With r²SCAN, we obtain for triclinic Yb2PtB2O6 (space group P-1) a magnetisation μ_0M of 0.17 T and a spin polarization of the density of states at the Fermi level of -100 %.

Calculations on RbZnNpTe3 (space group Cmcm) with r²SCAN+rVV10 yield a magnetisation μ_0M of 0.22 T.

Calculations on Li6CuB4O10 (space group P1) with r²SCAN yield a magnetisation μ_0M of 0.060 T.

Calculations on triclinic Pa2CsCl8 (space group P-1) with r²SCAN+rVV10 yield a magnetisation μ_0M of 0.10 T.

With r²SCAN+rVV10, we obtain for TaI2Br5 (space group I4mm) a magnetisation μ_0M of 0.021 T and a spin polarization of the density of states at the Fermi level of -84 %.

Calculations on trigonal Tc2HgLaO8 (space group P-3m1) with r²SCAN+rVV10 yield a magnetisation μ_0M of 0.046 T and a spin polarization of the density of states at the Fermi level of 97 %.

Calculations on orthorhombic ZnLa10Si5 (space group Fmm2) with r²SCAN yield a magnetisation μ_0M of 0.027 T and a spin polarization of the density of states at the Fermi level of 41 %.

Calculations on CaVSi2O7 (space group C2) with r²SCAN+U yield a magnetisation μ_0M of 0.094 T.

With r²SCAN, we obtain for orthorhombic Ru6MnTa5 (space group Immm) a magnetisation μ_0M of 0.37 T and a spin polarization of the density of states at the Fermi level of 59 %.

Calculations on orthorhombic In3AgLa2 (space group Pmm2) with r²SCAN yield a magnetisation μ_0M of 0.030 T and a spin polarization of the density of states at the Fermi level of -9 %.

Calculations on tetragonal CrTi2Ge2 (space group P4/mbm) with r²SCAN yield a magnetisation μ_0M of 0.17 T and a spin polarization of the density of states at the Fermi level of 14 %.

With r²SCAN+U, we obtain for monoclinic K3CrCO7P (space group P21/m) a magnetisation μ_0M of 0.25 T.